Calculated properties

Si DB backed by three O atoms near the Si₀.₅Ge₀.₅(001)/SiO₂ interface, Si₀.₅Ge₀.₅ strained to Si, 3.6 Å into the amorphous SiO2 from interface 2, total charge 0, reaction: Si-H + NH3 → Si-NH2 + H2 / HISS (remark: one path at one site in one model; an end point may not be fully relaxed; the products have a lower arrangement; not checked against measurements) / energy of the transition state relative to the final state: 1.81 eV
freestanding (100)-oriented Hf₀.₅Zr₀.₅O₂ thin film 6 cation layers thick, cut from the ferroelectric orthorhombic Pca2_1 phase, polar axis c, Hf and Zr in alternate planes, 1×2 cell, bare, doped with 1 N for O and 1 F for O per 51 Å² cell, dopants in the middle layers / r2SCAN+rVV10 (remark: not checked against measurements; the doped film is only metastable; its sign can depend on which middle layer the dopants took) / change in the vacuum-level step ΔE_vac due to doping (high-E_vac minus low-E_vac surface, labeled before doping): -0.43 eV
polar orthorhombic HfO₂ (Pca2₁, orthorhombic), carbon–scandium defect pair (C_O–Sc_Hf), lowest-energy configuration for each charge state / DD-r2SCAN (remark: the supercell may bias an open shell's anisotropy; not checked against measurements) / linear strain dependence of the formation energy under in-plane biaxial tension on (001), defect charge +2, Fermi level pinned at the valence band edge: -102 meV/% / slope of defect formation energy vs. tensile strain, uniaxial stress along [100], charge +2, Fermi level at the valence band edge: -17 meV/%
amorphous In-Ga-Zn oxide (In:Ga:Zn = 1:3:6), O atom (bonded to 1 Ga and 3 Zn at 1.86 to 2.03 Å), defect-free, quenched sample 6 / r²SCAN (remark: such values missed their lab check; a learned potential made the glass) / nuclear quadrupole coupling constant C_Q of ¹⁷O: 2.94 MHz / EFG asymmetry parameter η: 0.69
reaction MoH2(EtCp)2* → MoH(EtCp)2* + H* on Mo(110) precovered with 9.1 CO per nm², 1.75 nm² of surface per periodic cell / harmonic transition-state theory on r2SCAN+rVV10//rev-vdW-DF2 (remark: the same calculation in rev-vdW-DF2 missed its lab check on clean surfaces' barriers; an adsorbate's ring lies on the surface, and has nearly left its metal; an adsorbed state may be short-lived; may be too fast, as any rise to the separated fragments isn't counted) / log10(k_1/s⁻¹), forward step, T = 200 °C: 9.6 / log10(k_1/s⁻¹), forward step, T = 300 °C: 10.2 / log10(k_1/s⁻¹), forward step, T = 400 °C: 10.7
Hf(NEtMe)4 adsorbed on hydroxylated bixbyite In2O3(111), with 3.4 bridging OH per nm², coverage 0.56 per nm², reacted: HfC12H33N4 (with H from the surface, on O) / rev-vdW-DF2//r2SCAN+rVV10 (remark: not checked against measurements; other products may be lower) / energy of reactive adsorption from the gas phase, negative for exothermic adsorption: -1.74 eV
α-cristobalite SiO₂(101) slab with 4.9 single Si–OH groups per square nanometer of surface, reaction Ga-O-H* + Ti(OMe)4 → Ga-O-Ti(OMe)3* + MeOH (next cycle's ligand exchange; following O-H* + GaMe3 → O-GaMe2* + CH4 and then O-GaMe2* + H2O → O-GaMe(OH)* + CH4 and then O-GaMe(OH)* + H2O → O-Ga(OH)2* + CH4; the grafted Ga is bonded to one O and one OH of the surface), calculated in a cell of 1.63 square nanometers / r2SCAN+rVV10 (remark: the reference surface relaxed to a lower form; the starting fragment isn't quite the equation's; so low a frequency is only rough) / transition-state ν_imag (lower bound): 74 cm^-1
tetragonal SrTiO₃, cobalt-for-titanium substitution, μ_tot(q = +1) = 2 μB, μ_tot(q = 0) = 1 μB / HISS (remark: the same atoms are lower as another defect; the spin is unsure; depends on the cell's size; may include a distortion of the host itself; such values missed their lab check) / Franck–Condon energy E_FC in final charge state +1, from the ground-state geometry of initial charge state 0: 0.88 eV / Huang–Rhys factor in charge state +1, starting from the geometry of charge state 0: 20 / effective vibrational quantum ħΩ at charge +1 along the generalized coordinate Q between charge states +1 and 0: 34 meV / Franck–Condon energy E_FC in final charge state 0, from the ground-state geometry of initial charge state +1: 0.97 eV / Huang–Rhys factor in charge state 0, starting from the geometry of charge state +1: 22 / effective vibrational quantum ħΩ at charge 0 along the generalized coordinate Q between charge states +1 and 0: 35 meV
beta-Si3N4 (P63/m), P on Si's site next to interstitial O, net spin 1 μB at charge 0 and 0 μB at charge -1 / HISS (remark: it has rearranged away from the named sites; this method missed its lab check) / (-1/0) defect level above the top of the valence band: 2.19 eV / (-1/0) defect level below the bottom of the conduction band: 4.44 eV
diamond cubic Si (Fd-3m, cubic), gold–iron defect pair (Au_Si–Feᵢ), defect charge +1, total spin 1, approximate point group Cs / PBEsol on HSE06 geometries (remark: another electronic state than HSE06's; may be spin-contaminated) / total gold spin population: -0.06 electrons / total iron spin population: 1.88 electrons / total silicon spin population: 0.18 electrons
baddeleyite (ZrO₂), chlorine–hydrogen defect pair (Cl_O–Hᵢ), charge -1, spin 1/2, on the O site with 3 Zr at a mean 2.09 Å, about C1 symmetry, nucleus: O with 4 Zr at 2.12 to 2.27 Å, 2.12 Å from the atom with the most spin / r2SCAN on HSE06 geometries (remark: in a test radical the isotropic part was over 25% off the all-electron value) / isotropic ¹⁷O HFCC: -2.40 MHz / ¹⁷O anisotropic hfi parameter (A∥ − a)/2: -5.70 MHz
coherent Si₀.₅Ge₀.₅/Si(001) heterostructure with Si₀.₅Ge₀.₅ strained to the substrate, Si atom (bonded to 2 Si at 2.37 to 2.49 Å and 1 Ge at 2.44 Å; 1.9 Å from the defect's centre; 3.6 Å into the Si0.5Ge0.5 from the interface) at a Si vacancy (charge -2; 4.9 Å into the Si0.5Ge0.5 from the interface) in a stack / HSE06 ΔSCF (remark: atoms' shifts narrowly missed their lab check; one small model of the interface; the frozen core made Si's shifts 12% too large in test molecules) / Si 2p BE shift vs. the same atom without the defect: -0.29 eV
anatase (TiO₂), nickel-for-titanium substitution, charge -1, spin 1/2, about D2d symmetry, nucleus: Ti with 6 O at 1.85 to 1.99 Å, 3.75 Å from the atom with the most spin, mean of 4 alike / r2SCAN on HSE06 geometries (remark: not checked against measurements) / C_Q(⁴⁷Ti): -13.5 MHz
isolated Re adatom on Co(0001) / transition-state theory on r2SCAN+rVV10 with RPBE's prefactor (remark: this method missed its lab check on barriers; only a scale, as the barrier is under 3 kT) / single-path hopping rate in the most favorable direction at 400 °C: 2.4e+11 s⁻¹
amorphous In-Ga oxide (In:Ga = 1:1), O atom (bonded to 3 In and 1 Ga; 3.64 Å from the defect) at an O vacancy holding one H (charge +1; as H on metal; the missing O was bonded to 3 In and 1 Ga; nearest metals Ga at 1.9 Å, In at 2.3 Å, In at 2.6 Å, In at 2.7 Å and Ga at 3.6 Å) / HSE06 on r2SCAN geometries (remark: such values missed their lab check; a learned potential made the glass; the sign means little, as η is near 1) / nuclear quadrupole coupling constant C_Q of ¹⁷O: -1.79 MHz
gaseous GaCl2(OPh), name: dichloro(phenoxo)gallium / G0W0@ωB97X-D3(BJ)//ωB97X-D3(BJ) (remark: not checked against measurements) / binding energy of occupied level 2, counted from the highest, with levels of like energy grouped: 9.4 eV / binding energy of occupied level 3, counted from the highest, with levels of like energy grouped: 11.5 eV / binding energy of occupied level 4, counted from the highest, with levels of like energy grouped: 12.2 eV / binding energy of occupied level 5, counted from the highest, with levels of like energy grouped: 12.3 eV / binding energy of occupied level 6, counted from the highest, with levels of like energy grouped: 12.4 eV / binding energy of occupied level 7, counted from the highest, with levels of like energy grouped: 12.7 eV